Calculated properties

formula  symmetry  case  theory  remark  result
alpha-germanium(II) telluride  R3m  +2.4% uniaxial deformation along [0001], cell otherwise fixed  DFT (PBEsol)  -  energy relative to the unstrained cell 2.397 meV/atom; uniaxial stress, positive in tension 1.250 GPa
BaSrO2  R-3m  +1.5% shear strain between [0001] and [11-20]  PET-MAD-S 1.6 (machine-learned potential)  -  energy relative to the unstrained cell 0.734 meV/atom; shear stress 0.795 GPa
rhombohedral Li2ZrMoO6  R3  sheared by +4.5% between the [11-20] and [0001] axes  PET-OMat-S (machine-learned potential)  -  energy relative to the unstrained cell 3.960 meV/atom; shear stress 2.657 GPa
orthorhombic FeCoNi  Imm2  -2% uniaxial deformation along [100]  MEAM (force field)  -  energy relative to the unstrained cell 2.971 meV/atom; uniaxial stress, positive in tension -4.333 GPa
tetragonal Ba2TiSnO6  P4/mmm  +1.2% (001) biaxial strain  rigid-ion Morse (force field)  -  energy relative to the unstrained cell 2.955 meV/atom; mean in-plane stress, positive in tension 2.879 GPa
rhombohedral InGaCuO4  R3m  +1.5% uniaxial deformation along [11-20]  PET-OMat-S (machine-learned potential)  -  energy relative to the unstrained cell 0.637 meV/atom; uniaxial stress, positive in tension 1.081 GPa
rhombohedral Ti2SiN  R-3m  +1.5% (11-20) biaxial strain  PET-OMat-S (machine-learned potential)  -  energy relative to the unstrained cell 4.302 meV/atom; mean in-plane stress, positive in tension 3.648 GPa
24R-carborundum  -  +2.4% (0001) biaxial strain, out-of-plane dimension fixed  MEAM (force field)  -  energy relative to the unstrained cell 20.94 meV/atom; mean in-plane stress, positive in tension 12.87 GPa
trigonal GeBi4Te7  P-3m1  -3% (0001) biaxial strain  rev-vdW-DF2  -  energy relative to the unstrained cell 12.95 meV/atom; mean in-plane stress, positive in tension -2.110 GPa
orthorhombic Re3B  Cmcm  +1% uniaxial deformation along [100]  PET-OMat-S (machine-learned potential)  -  energy relative to the unstrained cell 1.245 meV/atom; uniaxial stress, positive in tension 3.163 GPa
orthorhombic Ca2ZnO3  Immm  +1.2% (001) biaxial strain  PET-OMat-S (machine-learned potential)  -  energy relative to the unstrained cell 2.675 meV/atom; mean in-plane stress, positive in tension 2.771 GPa
hexagonal MgZn  P-6m2  +0.75% (0001) biaxial strain  PET-MAD-S 1.6 (machine-learned potential)  -  energy relative to the unstrained cell 0.622 meV/atom; mean in-plane stress, positive in tension 0.729 GPa
wurtzite ZnS  P63mc  +0.8% uniaxial strain along [11-20]  DFT-LDA  -  energy relative to the unstrained cell 0.345 meV/atom; uniaxial stress, positive in tension 0.701 GPa
MgZnSSe  P3m1  +2.4% biaxial strain in the (0001) plane  MACE-MPA-0 (machine-learned potential)  -  energy relative to the unstrained cell 8.530 meV/atom; mean in-plane stress, positive in tension 2.360 GPa
tetragonal BaPbZr2O6  I4mm  -0.8% (001) biaxial strain  PET-OMAD-S (machine-learned potential)  -  energy relative to the unstrained cell 1.559 meV/atom; mean in-plane stress, positive in tension -2.132 GPa
monoclinic SiGe  Cm  -3% uniaxial deformation along [100]  GFN1-xTB (tight binding)  -  energy relative to the unstrained cell 8.157 meV/atom; uniaxial stress, positive in tension -3.475 GPa
trigonal Zn2STe  P3m1  sheared by +3.38% between the [1-100] and [11-20] axes  DFT (PBE)  -  energy relative to the unstrained cell 2.251 meV/atom; shear stress 0.869 GPa
La2YLuO6  Pm  -2% uniaxial strain along [001]  DFT (PBE)  -  energy relative to the unstrained cell 1.038 meV/atom; uniaxial stress, positive in tension -1.379 GPa
orthorhombic Al3AsSb2  Imm2  +2.4% (001) biaxial strain  DFT-LDA  -  energy relative to the unstrained cell 8.006 meV/atom; mean in-plane stress, positive in tension 1.992 GPa
Hf4Ni7Ge6  Im-3m  +4.5% biaxial strain in the (001) plane, other dimensions held  SevenNet-0 (machine-learned potential)  -  energy relative to the unstrained cell 54.79 meV/atom; mean in-plane stress, positive in tension 12.53 GPa
GaAlAsSb  R3m  -1.5% biaxial strain in the (0001) plane  DFT (PBEsol)  -  energy relative to the unstrained cell 5.229 meV/atom; mean in-plane stress, positive in tension -2.158 GPa
tetragonal TaSF2  P4/mmm  +2% (001) biaxial strain, out-of-plane dimension fixed  PET-MAD-S 1.6 (machine-learned potential)  -  energy relative to the unstrained cell 12.50 meV/atom; mean in-plane stress, positive in tension 4.958 GPa
rhombohedral barium titanium oxide  -  -2% uniaxial deformation along [0001]  DFT (PBE)  -  energy relative to the unstrained cell 3.727 meV/atom; uniaxial stress, positive in tension -4.250 GPa
orthorhombic LuCu6Al6  Immm  -0.8% (001) biaxial strain  PET-OMat-S (machine-learned potential)  -  energy relative to the unstrained cell 1.355 meV/atom; mean in-plane stress, positive in tension -1.913 GPa
trigonal Sn2GeTe3  P-3m1  +1.6% uniaxial deformation along [1-100]  DFT (PBE)  -  energy relative to the unstrained cell 1.369 meV/atom; uniaxial stress, positive in tension 0.952 GPa
tetragonal YSc2N3  P4/mmm  +1.5% (100) biaxial strain  PET-MAD-S 1.6 (machine-learned potential)  -  energy relative to the unstrained cell 6.748 meV/atom; mean in-plane stress, positive in tension 5.631 GPa
rhombohedral Si2VMo2N5  R3m  -1.5% uniaxial deformation along [0001]  PET-OMAD-S (machine-learned potential)  -  energy relative to the unstrained cell 2.962 meV/atom; uniaxial stress, positive in tension -7.041 GPa
orthorhombic PbMg2SeTe2  Imm2  +2% uniaxial deformation along [010], cell otherwise fixed  BLYP+D3  -  energy relative to the unstrained cell 2.446 meV/atom; uniaxial stress, positive in tension 1.085 GPa
Ni3Al4  C2/m  +1% uniaxial strain along [010]  MEAM (force field)  doubtful: it relaxed to a cell whose proportions differ from the given one's by over 8%  energy relative to the unstrained cell 0.529 meV/atom; uniaxial stress, positive in tension 1.211 GPa
hexagonal WSSe  P-6m2  +1.5% (0001) biaxial strain  GFN1-xTB (tight binding)  -  energy relative to the unstrained cell 5.356 meV/atom; mean in-plane stress, positive in tension 3.115 GPa
monoclinic GeSi3  C2/m  +1.5% uniaxial deformation along [100]  MACE-MPA-0 (machine-learned potential)  -  energy relative to the unstrained cell 2.054 meV/atom; uniaxial stress, positive in tension 2.075 GPa
zinc-blende ZnTe  -  +3.6% (001) biaxial strain, out-of-plane dimension fixed  Stillinger-Weber (force field)  -  energy relative to the unstrained cell 26.27 meV/atom; mean in-plane stress, positive in tension 3.998 GPa